We ran revPBE on Pd incorporated on the Ru sublattice (PdRu) in Al2NiRu (space group P4/mmm) (25% Pd doping) and found that its D(E) averaged from about 0.4 eV below to about 0.4 eV above E_F is 0.333 states/eV per atom. We ran DFT-PBEsol on a neutral Hg vacancy in Ba2CuHgS4 (space group P4/mmm) (32-atom cell) (remark: doubtful) and found that its D(E) averaged from about 0.4 eV below to about 0.4 eV above E_F is 0.314 states/eV per atom.